DFT results

substitutional B_Si near the interface of SiO₂ on a Si₃N₄ substrate, mixed N/O coordination (1 N, 3 O), 0.8 Å inside a-SiO₂ from interface 2 by TASK (remark: one site in one model; shallow levels aren't counted) -> charge state stable throughout the band gap of amorphous Si₃N₄ -1 e